{"formula": "low-density a-InGaZnO4 (ρ = 5.53 g/cm³)", "case": "Zn atom (bonded to 4 O; 2.43 Å from the defect) at interstitial H (charge +1; as a hydroxyl; nearest metals Zn at 2.4 Å, Ga at 2.5 Å, Ga at 2.5 Å, In at 2.6 Å and In at 3.0 Å)", "xc": "HSE06 on r2SCAN geometries", "remark": "such values missed their lab check; a learned potential made the glass", "zinc-67 quadrupolar coupling C_Q [MHz]": -27.3}